DFT results

compound & system & functional & remark & result \\
\hline
CCHCHCC(ads) → CHCHC(ads) + C2(ads) on mixed-terminated (Si/Ti) Ti$_{5}$Si$_{3}$(0001) & - & harmonic transition-state theory on r2SCAN+rVV10//rev-vdW-DF2 & the same calculation in rev-vdW-DF2 missed its lab check on barriers; run without spin, with rev-vdW-DF2's change with spin added; the program warned about an electronic state; an adsorbed atom has sunk below the surface & log10 k$_{b}$ (s⁻¹ per site, unit coverages) at 300 °C -18.1 \\
Si$_{2}$H$_{6}$* → 2 SiH$_{3}$* step on Mo(321) bearing an adlayer of 3.0 (CH$_{3}$)$_{3}$CN/nm² & 1.67 nm² cell & harmonic transition-state theory on rev-vdW-DF2 & this method missed its lab check on clean surfaces' barriers; the layer has a lower arrangement that the search missed; the layer rearranges into a higher form than its reference, and a lower one may exist; the search may have missed a lower arrangement of the layer; the path may rise further; only an estimate, as no saddle converged; may be too fast, as any rise to the separated fragments isn't counted; further bonds break past the saddle & log10 k$_{b}$ (s⁻¹ per site, unit coverages) at 300 °C -17.4 \\
*Al(CH$_{3}$)$_{3}$ → *Al(CH$_{3}$)$_{2}$ + *CH$_{3}$ on NiAl(110) (Al/Ni-terminated, Ni precoverage 22.4 nm⁻²) & 0.94 nm² cell & harmonic transition-state theory on optB88-vdW//rev-vdW-DF2 & the same calculation in rev-vdW-DF2 missed its lab check on clean surfaces' barriers; an adsorbed state may be short-lived; the surface itself rearranges; the program warned about an electronic state; the layer rearranges into a lower form than its reference & log10 k$_{b}$ (s⁻¹ per site, unit coverages) at 300 °C 7.5 \\
reaction Ir(cod)(Cp)* + O* → Ir(cyclo[CCHCHCHCH])(cod)* + OH* on Ir(111) & cod: 1,5-cyclooctadiene & harmonic transition-state theory on rev-vdW-DF2 & this method missed its lab check on barriers; an adsorbate's ring lies on the surface, and has nearly left its metal; a lower path, on which other bonds change too, may exist; only an estimate, as no saddle converged & log10 k$_{b}$ (s⁻¹ per site, unit coverages) at 300 °C -14.0 \\
the reaction Si3H8* → SiH3SiH2SiH2* + H* on Co/Si-terminated CoSi(100) precovered with 1.3 iPr-amd per nm² & 1.56 nm² cell, iPr-amd: N,N'-diisopropylacetamidinate & harmonic transition-state theory on RPBE//rev-vdW-DF2 & no saddle, as the path falls straight to the products & log10 k$_{b}$ (s⁻¹ per site, unit coverages) at 300 °C 11.5; log10(reaction probability per collision from the gas) at 300 °C, site blocking by the layer ignored 0.0 \\
reaction Ni(CH3CH(CH3)NCHCHNC(CH3)CH3)(iPr-dad)* → Ni(iPr-dad)* + CH3CH(CH3)NCHCHNC(CH3)CH3* on Ni/Si-terminated NiSi(010) (axes b < a < c) & iPr-dad: 1,4-diisopropyl-1,4-diazabutadiene & harmonic transition-state theory on rev-vdW-DF2 & this method missed its lab check on barriers; the surface itself rearranges & log10 k$_{b}$ (s⁻¹ per site, unit coverages) at 300 °C -7.2 \\
BHF$_{2}$* dissociation to BF$_{2}$* + H* at the (111) surface of rhodium & - & harmonic transition-state theory on optB88-vdW//rev-vdW-DF2 & the same calculation in rev-vdW-DF2 missed its lab check on barriers; no saddle, as the path falls straight to the products; a reactant or product has no intact minimum & log10 k$_{b}$ (s⁻¹ per site, unit coverages) at 300 °C 5.2 \\
the reaction Ru(tmm)(CO)3* + O* → Ru(CO)3* + CH2C(CH2)CH2O* on Ru(0001) & tmm: trimethylenemethane & harmonic transition-state theory on r2SCAN+rVV10//rev-vdW-DF2 & the same calculation in rev-vdW-DF2 missed its lab check on barriers; a ligand is bound by another atom than usual; DFT didn't follow the whole path & log10 k$_{b}$ (s⁻¹ per site, unit coverages) at 300 °C -2.7 \\
splitting of surface-bound Si$_{3}$H$_{8}$ into surface-bound SiH$_{3}$SiHSiH$_{3}$ and one hydrogen adatom on the Si termination of C54-TiSi$_{2}$(111) precovered with N(CH$_{3}$)$_{2}$ at an areal density of 3.7 nm⁻² & 1.36 nm² cell & harmonic transition-state theory on optB88-vdW//rev-vdW-DF2 & the same calculation in rev-vdW-DF2 missed its lab check on clean surfaces' barriers; the surface itself rearranges; the layer rearranges into a higher form than its reference, and a lower one may exist & log10 k$_{b}$ (s⁻¹ per site, unit coverages) at 300 °C 7.3 \\
CoH(PF$_{3}$)$_{4}$* → CoH(PF$_{3}$)$_{3}$* + PF$_{3}$* on Co(0001) & - & harmonic transition-state theory on RPBE//rev-vdW-DF2 & it probably has a faster way to split; the saddle is mainly another motion than the bond's breaking & log10 k$_{b}$ (s⁻¹ per site, unit coverages) at 300 °C -6.8; log10 of the fraction of gas-phase collisions with the surface that lead to reaction at 300 °C -17.4 \\
reaction Cu(hfac)2* + H* → Cu(hfac)* + Hhfac* on Al/Cu-terminated θ-CuAl2(101) & Hhfac: hexafluoroacetylacetone (enol), hfac: hexafluoroacetylacetonate & harmonic transition-state theory on optB88-vdW//rev-vdW-DF2 & the same calculation in rev-vdW-DF2 missed its lab check on barriers; the barrier may be far too high, as the path may not begin at the reactant's lowest pose; only an estimate, as no saddle converged & log10 k$_{b}$ (s⁻¹ per site, unit coverages) at 300 °C -3.1 \\
*SiF$_{3}$CH$_{3}$ → *SiF$_{2}$CH$_{3}$ + *F on the Co/Si-terminated CoSi$_{2}$(110) facet & - & harmonic transition-state theory on RPBE//rev-vdW-DF2 & - & log10 k$_{b}$ (s⁻¹ per site, unit coverages) at 300 °C 1.4; log10 of the fraction of gas-phase collisions with the surface that lead to reaction at 300 °C -17.0 \\
WO$_{2}$(ads) → WO(ads) + O(ads) on tetragonal WSi$_{2}$(112) (Si termination, O precoverage 12.1 nm⁻²) & 1.24 nm² cell & harmonic transition-state theory on optB88-vdW//rev-vdW-DF2 & the same calculation in rev-vdW-DF2 missed its lab check on clean surfaces' barriers; the surface itself rearranges; the layer rearranges into a higher form than its reference, and a lower one may exist; may include a further rebuilding of the surface; no saddle, and the path may rise further & log10 k$_{b}$ (s⁻¹ per site, unit coverages) at 300 °C 4.6 \\